Simulation summary

Calculations on Cr1 Ga1 O6 Sr3 in R3̄c with r2SCAN yield a net moment of 0.0 μB per atom. Calculations on Co1 Fe2 H6 Y1 in Amm2 with PBE yield a net moment of 0.3 μB per atom. Calculations on F5 Mn1 Tl1 in Pnma with r2SCAN yield a net moment of 0.0 μB per atom. With PBE+U, we obtain for Cr1 Li1 O4 P1 in Pnma a net moment of 0.0 μB per atom. With PBEsol+U, we obtain for Cr1 F3 in R3̄c ((0001) biaxial strain, ε = +3.6%) a net moment of 0.8 μB per atom. Calculations on C1 In1 Sn1 V1 in P3m1 (at 0.5 gigapascals) with vdW-DF-cx yield a net moment of 0.2 μB per atom. With PBE, we obtain for Ba1 O4 Rh1 Sr1 in I4mm (remark: doubtful) a net moment of 0.1 μB per atom. With PBEsol, we obtain for a sheet of Cl2 I2 Mn1 Pb1 (in-plane εxx = εyy = +1.2%) a net moment of 0.8 μB per atom. With PBE, we obtain for Cr3 Hf2 N6 Zr1 in Amm2 a net moment of 0.7 μB per atom. With revPBE, we obtain for PdCrO2 in C2/m (-1.5% uniaxial strain along [010]) a net moment of 0.0 μB per atom. With PBE, we obtain for Fe7 Ni1 in Im3̄m a net moment of 2.3 μB per atom. Calculations on InFeMo2O8 in P1 with PBE+U yield a net moment of 0.4 μB per atom.